DFT results

Formula & Space group & Case & Functional & Remark & Result \\
\hline
reaction Rh(acac)(CO)2* → Rh(CH3C(O)CHC(CH2)O)(CO)2* + H* on Rh(111) precovered with 10.2 O per nm² & - & 1.57 nm² cell, acac: acetylacetonate & r²SCAN+rVV10//rev-vdW-DF2 & the same calculation in rev-vdW-DF2 missed its lab check on clean surfaces' barriers; the slab's lower magnetic state isn't used & forward barrier E_a,fwd, referenced to the adsorbed reactant 1.55 eV; TS energy vs. gas-phase reactant 0.15 eV \\
gas-phase reaction Ta(OH)2 → Ta(OH) + OH & - & - & PBE0-D3(BJ) & a ground state's spin is unsure & Ta-O bond distance to the departing ligand in the reactant complex 1.864 angstrom; total Mayer-Wiberg bond order to the leaving ligand 1.07; relaxed force constant of the cleaved bond, before cleavage 469 N/m; net Bader charge on the leaving group in the reactant -0.66 e; electronic dissociation energy to frozen fragments 564 kJ mol⁻¹ \\
ordered Hf0.5Zr0.5O2 & Pc, monoclinic & Fe_Hf defect, polar orthorhombic phase, Hf and Zr in alternate (001) planes, charge 0, spin 3, about C1 symmetry, nucleus: O with 2 Zr at 2.02 to 2.15 Å and 1 Fe at 2.03 Å, 2.03 Å from the atom with the most spin & r²SCAN on HSE06 geometries & a lower, rearranged state exists; in a test radical the isotropic part was over 25% off the all-electron value & a_iso(¹⁷O) -11.5 MHz; ¹⁷O dipolar hyperfine coupling T (A∥ = a_iso + 2T) -2.68 MHz \\
CCHCH(C)O* → CCHO* + CHC* on Ir(211) & - & - & optB88-vdW//rev-vdW-DF2 & not checked against measurements & energy of reaction with all species adsorbed separately -0.97 eV \\